Calculated properties

Within DFT-PBEsol, a Sr atom occupying a Ba lattice site in BaPt4Si4 in I4/m, #87 (sublattice concentration 1/4) is found to have a substitution energy E_sub of 0.04 eV.

An In atom occupying a Bi lattice site in BiO4Pd2 in P-1, #2 (sublattice concentration 1/4) was studied in DFT-HSE06, where its substitution energy E_sub equals 0.07 eV.